DFT results

Task: estimate the r2SCAN + T-matrix result for a substitutional Ge impurity at the Al site (Ge(Al)) in AlN (charge state -1) (remark: not checked against measurements; the defect's scattering is probably a little low; a charged defect's resonance can depend on the cell's size).
Answer: lowest frequency of resonant phonon scattering, identified from phase shifts, sharp or broad 2.8 THz